Calculated properties

monoclinic C6H12CaCoO12 (C2/c) by r²SCAN+U+rVV10 shifted to the HSE06 gap => RI (long-wavelength limit) 1.61, optical dielectric constant 2.61, real refractive index (589 nm) 1.63, long-wavelength Δn 0.171, birefringence Δn at 589 nm 0.183, Abbe value 53
tetragonal Mg4P2O (I4/mmm) by r²SCAN shifted to the HSE06 gap => RI (long-wavelength limit) 2.68, optical dielectric constant 7.18, real refractive index (589 nm) 2.89, long-wavelength Δn 0.001, birefringence Δn at 589 nm 0.006, photon energy at which the direct absorption coefficient reaches 1 μm⁻¹ 3.14 eV
NaBaYCl6 (P-31c) by r²SCAN+rVV10 shifted to the HSE06 gap => RI (long-wavelength limit) 1.66, optical dielectric constant 2.75, real refractive index (589 nm) 1.68, long-wavelength Δn 0.005, birefringence Δn at 589 nm 0.005, Abbe value 43
orthorhombic EuI2 (Pbca) by r²SCAN+rVV10 shifted to the HSE06 gap => RI (long-wavelength limit) 1.97, optical dielectric constant 3.88, real refractive index (589 nm) 2.03, long-wavelength Δn 0.018, birefringence Δn at 589 nm 0.020, Abbe value 23
monoclinic C5HBrClN3S (P2_1/c) by r²SCAN+rVV10 shifted to the HSE06 gap => RI (long-wavelength limit) 1.99, optical dielectric constant 3.96, real refractive index (589 nm) 2.11, long-wavelength Δn 0.613, birefringence Δn at 589 nm 0.777, Abbe value 7.8
La5InS8 (I-4) by r²SCAN shifted to the HSE06 gap => RI (long-wavelength limit) 2.80, optical dielectric constant 7.84, real refractive index (589 nm) 3.38, long-wavelength Δn 0.030, birefringence Δn at 589 nm 0.267, photon energy at which the direct absorption coefficient reaches 1 μm⁻¹ 1.99 eV
monoclinic C8H8Cl2CoN4S2 (C2/c) by r²SCAN+rVV10 shifted to the HSE06 gap => RI (long-wavelength limit) 1.87, optical dielectric constant 3.49, real refractive index (589 nm) 1.93, long-wavelength Δn 0.287, birefringence Δn at 589 nm 0.331, Abbe value 17
tetragonal Cu2PdCl4 (I4/m) by r²SCAN shifted to the HSE06 gap => RI (long-wavelength limit) 2.39, optical dielectric constant 5.70, real refractive index (589 nm) 3.70, long-wavelength Δn 0.467, birefringence Δn at 589 nm 0.650, photon energy at which the direct absorption coefficient reaches 1 μm⁻¹ 1.99 eV
CaMnTi(PO4)3 (Cc) by r²SCAN+U shifted to the HSE06 gap => RI (long-wavelength limit) 1.79, optical dielectric constant 3.19, real refractive index (589 nm) 1.85, long-wavelength Δn 0.046, birefringence Δn at 589 nm 0.052, photon energy at which the direct absorption coefficient reaches 1 μm⁻¹ 2.76 eV
monoclinic C6H8N2 (P2_1/c) by r²SCAN+rVV10 shifted to the HSE06 gap => RI (long-wavelength limit) 1.72, optical dielectric constant 2.97, real refractive index (589 nm) 1.76, long-wavelength Δn 0.113, birefringence Δn at 589 nm 0.126, Abbe value 28
tetragonal HoAgS2 (P4_32_12) by r²SCAN shifted to the HSE06 gap => RI (long-wavelength limit) 2.52, optical dielectric constant 6.33, real refractive index (589 nm) 2.68, long-wavelength Δn 0.053, birefringence Δn at 589 nm 0.067, photon energy at which the direct absorption coefficient reaches 1 μm⁻¹ 2.93 eV
tetragonal Gd2MoO6 (I4_1/acd) by r²SCAN shifted to the HSE06 gap => RI (long-wavelength limit) 2.15, optical dielectric constant 4.61, real refractive index (589 nm) 2.21, long-wavelength Δn 0.078, birefringence Δn at 589 nm 0.088, Abbe value 26